compound  symmetry  system  functional  remark  result
hafnium oxide  Pca2$_1$  hafnium-site zirconium, overall spin moment 0 μB when the defect charge is 0, 1 μB when it is -1  HISS  such values missed their lab check  vertical photoionization energy (electron release from charge -1) 1.60 eV; vertical emission energy if radiative (hole capture at charge -1) 5.37 eV
4H-silicon carbide  -  silicon-site beryllium adjacent to carbon-site chlorine, hk configuration, C(h) and Si(k) sites, total magnetic moment 1 μ_B for q = 0 and 0 μ_B for q = -1  DFT-r2SCAN  depends on the cell's size; such energies were too low in their lab check  vertical photoionization energy (electron release from charge -1) 0.68 eV; vertical emission energy if radiative (hole capture at charge -1) 1.93 eV
corundum (alumina)  -  oxygen-site fluorine adjacent to hydrogen in an interstitial position, N↑ − N↓ equivalent to 0 μB at q = +2 and 1 μB at q = +1, higher-lying local minimum at q = +2  DFT-r2SCAN  one charge is never the lowest (negative U); the pair isn't bound at some charges; such energies were too low in their lab check  vertical photoionization energy (electron release from charge +1) 6.62 eV; vertical emission energy if radiative (hole capture at charge +1) 0.53 eV
m-zirconia  -  zirconium-site scandium, overall spin moment 1 μB when the defect charge is 0, 0 μB when it is -1  DFT-r2SCAN  the same atoms are lower as another defect; depends on the cell's size; the host also self-traps holes; such energies were too low in their lab check  vertical photoionization energy (hole release from charge 0) 0.41 eV
bixbyite indium oxide  -  nitrogen in an interstitial position, overall spin moment 2 μB when the defect charge is +1, 1 μB when it is 0  HISS  such values missed their lab check  vertical photoionization energy (electron release from charge 0) 2.13 eV
wurtzite zinc oxide  P6$_3$mc  zinc-site gold, overall spin moment 1 μB when the defect charge is 0, 0 μB when it is -1  DFT-r2SCAN  such energies were too low in their lab check  vertical photoionization energy (electron release from charge -1) 1.04 eV; vertical emission energy if radiative (hole capture at charge -1) 0.22 eV
hexagonal lanthanum oxide  -  lanthanum-site cobalt, overall spin moment 5 μB when the defect charge is +1, 4 μB when it is 0  DFT-HSE06  the host also self-traps holes; such energies were too low in their lab check  vertical photoionization energy (hole release from charge +1) 2.12 eV
ordered Hf$_{0.5}$Zr$_{0.5}$O$_2$  Pc  hafnium-site titanium, overall spin moment 1 μB when the defect charge is -1, 2 μB when it is -2  DFT-HSE06  such energies were too low in their lab check  vertical photoionization energy (electron release from charge -2) 1.46 eV
β-Ga2O3  C2/m  C on O's site next to a vacancy of O, on the O site with 4 Ga neighbours at a mean 2.01 Å and the O site with 3 Ga neighbours at a mean 1.87 Å, net spin 0 μB at charge +2 and 1 μB at charge +1, in a metastable form at charge +1  DFT-r2SCAN  one charge is never the lowest (negative U); such energies were too low in their lab check  vertical photoionization energy (electron release from charge +1) 2.63 eV
MgO  Fm-3m  Os on Mg's site, net spin 0 μB at charge 0 and 1 μB at charge -1  DFT-HSE06  such energies were too low in their lab check  vertical photoionization energy (electron release from charge -1) 1.93 eV; vertical emission energy if radiative (hole capture at charge -1) 4.61 eV
β-silicon nitride  -  nitrogen-site carbon adjacent to hydrogen in an interstitial position, 3-fold Si-coordinated N site, mean distance 1.74 Å, total magnetic moment 1 μB for q = -1 and 0 μB for q = -2, metastable configuration for q = -2  DFT-HSE06  one charge is never the lowest (negative U); the pair isn't bound at some charges; such energies were too low in their lab check  vertical photoionization energy (electron release from charge -2) 2.34 eV; vertical emission energy if radiative (hole capture at charge -2) 3.43 eV